In₂Ag₃Mg₃ (Pmmn) by r²SCAN => unscreened plasma energy of free electrons 5.13 eV, least unscreened plasma energy over polarisations 4.81 eV, lowest plasmon 10.64 eV, plasmonic quality −ε1/ε2 at 633 nm 0.49, sunlight absorbed by an opaque piece 27 %, daylight through a 10 nm film 11 %
CaB2S3O13 (P21/m) by r²SCAN => nearest neighbours (B–O) 1.41 Å, nearest neighbours (S–O) 1.43 Å, nearest neighbours (Ca–O) 2.38 Å
YPdAuIn (F-43m) by r²SCAN => calculated band gap with spin-orbit coupling 0.00 eV
ZnC₂H₆ (P2₁/c) by r2SCAN+rVV10 => distance to the next valence band 0.00 eV
WSc (P4/nmm) by r²SCAN => calculated band gap 0.0 eV
LaBiMn2O6 (Pmc21) by r2SCAN+U => quadrupole coupling size (Bi) 121 MHz, highest NQR line (Bi) 20.1 MHz, field gradient Vzz (Mn) -1.10 ×10²¹ V/m², field gradient's asymmetry (Mn) 0.27, quadrupole coupling size (Mn) 8.81 MHz, highest NQR line (Mn) 2.61 MHz
CaFe2O4 (Fd-3m) by r2SCAN+U shifted to the HSE06 gap => onset of direct absorption at 10 per μm 3.60 eV, direct absorption at 589 nm 0.00 per μm, efficiency of an ideal solar cell 0.5 μm thick by direct absorption 1.4 %
InCa₄O₅ (I4/m) by r²SCAN => elastic constant (C11) 198 GPa, elastic constant (C12) 70.9 GPa, elastic constant (C13) 71.5 GPa, elastic constant (C33) 227 GPa, elastic constant (C44) 65.6 GPa, elastic constant (C66) 64.5 GPa